{"compound": "Li2PdAl", "space_group": "F-43m", "system": "(110) surface, 4.3 Å film", "method": "PBEsol", "work function [eV]": 3.53}